Simulation summary

[r²SCAN, of the electrons alone, at long wavelengths] Na4Ga3Ge3O12Cl in P-43n: refr. index = 1.582, Δn = 0.000
[r²SCAN, of the electrons alone, at long wavelengths] K₂NbO₃(OH) in Pc, No. 7: refr. index = 1.917, Δn = 0.211
[r²SCAN, of the electrons alone, at long wavelengths] KLaTe2 in R-3m: refr. index = 2.359, Δn = 0.351
[r²SCAN, of the electrons alone, at long wavelengths] Rb₂CdF₄ in I4/mmm, No. 139: refr. index = 1.468, Δn = 0.002
[PBEsol, of the electrons alone] Na₃SbSeS₃ in R3m, No. 160: refr. index = 2.315, Δn = 0.099
[r²SCAN, of the electrons alone, at long wavelengths] Sr₂NCl in R3̄m, No. 166: refr. index = 2.072, Δn = 0.094
[r²SCAN, of the electrons alone, at long wavelengths] AlTaO₄ in Cmmm, No. 65: refr. index = 2.067, Δn = 0.296
[r²SCAN, of the electrons alone, at long wavelengths] Mg2WRe2O12 in P21/c: refr. index = 1.615, Δn = 0.013
[r²SCAN, of the electrons alone, at long wavelengths] Cs₂ZrSnTe₄ in P2/c, No. 13: refr. index = 3.181, Δn = 1.227
[r²SCAN, of the electrons alone, at long wavelengths] monoclinic Na₃YCl₆ in P2₁/c, No. 14: refr. index = 1.627, Δn = 0.010
[r²SCAN, of the electrons alone, at long wavelengths] Na2CO3 in C2/c: refr. index = 1.508, Δn = 0.144; vs observed: Na2CO3 (phase not stated): refractive index = 1.535 (at 589 nm, anisotropic crystal)
[r²SCAN, of the electrons alone, at long wavelengths] NaSbF₆ in P312, No. 149: refr. index = 1.377, Δn = 0.003
[r²SCAN, of the electrons alone, at long wavelengths] monoclinic NaSbS₂: refr. index = 2.620, Δn = 0.583
[LDA, of the electrons alone, at long wavelengths] Al(SCN)S in P2₁/m, No. 11: refr. index = 2.250, Δn = 0.605
[r²SCAN, of the electrons alone] LiLuO₂ in I4₁/amd, No. 141: refr. index = 1.911, Δn = 0.014
[r²SCAN, of the electrons alone, at long wavelengths] scheelite-type AgTcO4 in I41/a: refr. index = 2.262, Δn = 0.048
[r²SCAN, of the electrons alone] pyrite-type PtP₂: refr. index = 4.153, Δn = 0.000
[r²SCAN, of the electrons alone, at long wavelengths] La₂(CN₂)NCl in Cmmm, No. 65: refr. index = 2.175, Δn = 0.097
[r²SCAN, of the electrons alone, at long wavelengths] Be₂B₃P₇O₂₄ in C222, No. 21: refr. index = 1.465, Δn = 0.009
[r²SCAN, of the electrons alone] cubic NaTaO₃: refr. index = 2.155, Δn = 0.000
[r²SCAN, of the electrons alone, at long wavelengths] NaSbSe₂ in Fd3̄m, No. 227: refr. index = 3.264, Δn = 0.000
[r²SCAN, of the electrons alone] CuBe₂GaS₄ in I4̄, No. 82: refr. index = 2.438, Δn = 0.004
[r²SCAN, of the electrons alone, at long wavelengths] RbBr₃ in R3̄m, No. 166: refr. index = 1.885, Δn = 0.727
[r²SCAN, of the electrons alone, at long wavelengths] Ba₃Sc₂O₅S in P4/mmm, No. 123: refr. index = 2.110, Δn = 0.017